Computed values

Calculations on hexagonal SrCd3Al2 [P6/mmm] with LDA yield a DOS near EF (about ±0.2 eV) of 0.367 states/eV per atom. With r2SCAN, we obtain for beta′-MoO3 [P21/c] (at 4.5 GPa) (remark: doubtful) a hole effective mass (harmonic mean over directions) of 2.313 m₀.